formula  system  theory  shorter formed Ge–F bond length, final state [Å]  length of the new Ge-F bond in the product, longer of two [Å]
H/Ge(100)-(2×1) with H-Ge-Ge-H dimers  etch step (*Ge)2(*GeH)GeF + F2(g) → (*Ge)(*GeH)GeF2 + *GeF (F2 breaking the Ge-Ge back bond), 1.28 nm² slab model  r2SCAN+rVV10  1.74  1.81